First-principles data

We ran r²SCAN on Zr2Ag3Al2 (space group Cmmm) and found that its interband ε2 at 3 eV is 11 and its interband ε2 at 5 eV is 7.6.
When Y₃Cu₃Ga₈ (space group #12) is calculated with r²SCAN, the interband ε2 at 3 eV is 18 and the interband ε2 at 5 eV is 8.0.
We ran r²SCAN on La2Y (space group R-3m) and found that its interband ε2 at 0.5 eV is 82, its interband ε2 at 0.75 eV is 59, its interband ε2 at 1 eV is 47, its interband ε2 at 1.25 eV is 40, its interband ε2 at 1.5 eV is 35 and its interband ε2 at 2 eV is 22.
When Au3InSb2 (space group I4/mmm) is calculated with r²SCAN, the interband ε2 at 3 eV is 7.0 and the interband ε2 at 5 eV is 3.7.
We ran r²SCAN on LaIr6Ge3Si (space group P-6m2) and found that its interband ε2 at 0.5 eV is 41, its interband ε2 at 0.75 eV is 31, its interband ε2 at 1 eV is 25, its interband ε2 at 1.25 eV is 26, its interband ε2 at 1.5 eV is 18 and its interband ε2 at 2 eV is 20.
We ran r²SCAN on BaPd₃S₄ (space group #223) and found that its interband ε2 at 0.5 eV is 11, its interband ε2 at 0.75 eV is 19, its interband ε2 at 1 eV is 14, its interband ε2 at 1.25 eV is 14, its interband ε2 at 1.5 eV is 16 and its interband ε2 at 2 eV is 12.
We ran r²SCAN on Zr₆NiP₂ (space group #189) and found that its interband ε2 at 3 eV is 14 and its interband ε2 at 5 eV is 11.
When Zr6ZnIn (space group Pm-3) is calculated with r²SCAN, the interband ε2 at 3 eV is 9.7 and the interband ε2 at 5 eV is 6.2.